When a Hf atom (in C7H11HfN; bonded to N and 5 C, and to 2 O of the surface) of the adsorbed product of the step O-H* + O-Hf(C5H5)(NMe2)2* → (O)2Hf(C5H5)(NMe2)* + HNMe2 (earlier: HfCp(NMe2)3 binds at O-H and loses NMe2 as HNMe2) on OH-terminated amorphous SiO₂ (4.1 OH nm⁻²) (coverage 0.69 per nm²) is calculated with r²SCAN+rVV10 (remark: one small patch, and a learned potential made the glass; the surface is metastable, as it has a lower form; the product may have lower forms), the bond length Hf-N is 2.07 Å, the shortest bond length Hf-C is 2.47 Å, the longest bond length Hf-C is 2.52 Å, the shortest bond length Hf-O (to the surface) is 1.96 Å, the longest bond length Hf-O (to the surface) is 2.02 Å and the height above the adsorbate-free surface's top heavy atom is 0.9 Å. We ran r²SCAN+rVV10 on a Hf atom (bonded to 3 N and 5 C) of intact adsorbed HfCp(NMe2)3 on Rh(111) (clean surface) (coverage 1.01 per nm²) and found that its bond length Hf-N is 2.17 Å, its shortest bond length Hf-C is 2.62 Å, its longest bond length Hf-C is 2.65 Å and its height above the adsorbate-free surface's top heavy atom is 2.7 Å. We ran r²SCAN+rVV10 on a Hf atom (in C6H18HfN3; bonded to 3 N, and to O of the surface) of the adsorbed product of the step O-H* + Hf(NMe2)4 → O-Hf(NMe2)3* + HNMe2 on (111)-oriented TiN with O on every N site of the next growth layer and H attached to one of every three such O atoms (coverage 1.08 per nm²) (remark: an idealized termination; the product may have lower forms) and found that its bond length Hf-N is 2.02 Å, its bond length Hf-O (to the surface) is 2.08 Å and its height above the adsorbate-free surface's top heavy atom is 2.1 Å.